[r²SCAN+rVV10] atomic Cl adsorbed on TiN(111), with a full layer of O in the places of the next N, and H on one O in three, coverage 1.08 per nm² (remark: an idealized termination; a bond of the surface opens): net Bader charge of the adsorbate = -0.61 e, work function shift upon adsorption = 0.44 eV, absolute net spin population of the adsorbate from Hirshfeld analysis = 0.00 μB
[transition-state theory on HSE06-D3(BJ)//r²SCAN+rVV10] amorphous HfO₂ with 6.7 OH/nm², ZrCl4 adsorbed, A = 1.19 nm², P = 10 Pa (remark: not checked against measurements; includes a surface proton's move; one patch of a glass that a learned potential made): log₁₀ of the equilibrium fractional surface coverage of the undissociated molecule at 250 °C, reactions excluded = 0.0